Computed values

- ordered Sc₀.₁₂₅Al₀.₈₇₅N [Cm, monoclinic], point defect Ba_Sc, alloy with an ordered atomic arrangement: HSE06 (remark: the host's gap may be too narrow; not checked against measurements) transition level above valence band (+2/+1) 0.67 eV, transition level below conduction band (+2/+1) 4.70 eV, transition level above valence band (+1/0) 1.25 eV, transition level below conduction band (+1/0) 4.12 eV, transition level above valence band (0/-1) 1.89 eV, transition level below conduction band (0/-1) 3.49 eV
- beta-silicon nitride, point defect Siᵢ, net spin moment: 1 μB for charge +1, 0 μB for charge 0: DD-r2SCAN (remark: the spin is unsure) transition level above valence band (+1/0) 4.18 eV, transition level below conduction band (+1/0) 2.78 eV
- Ir substituting for W in free-standing monolayer 2H-WS₂: rev-vdW-DF2 (remark: such values missed their lab check) transition level above valence band (0/-1) 1.30 eV, transition level below conduction band (0/-1) 0.56 eV, transition level relative to the vacuum level (0/-1) -4.62 eV
- V atom occupying the Hf lattice site in an unsupported 1T-HfS₂ monolayer: r2SCAN+rVV10+SOC (remark: such values missed their lab check) transition level above valence band (0/-1) 0.58 eV, transition level below conduction band (0/-1) 0.98 eV, transition level relative to the vacuum level (0/-1) -6.06 eV, transition level above valence band (-1/-2) 1.74 eV, transition level below conduction band (-1/-2) -0.17 eV, transition level relative to the vacuum level (-1/-2) -4.91 eV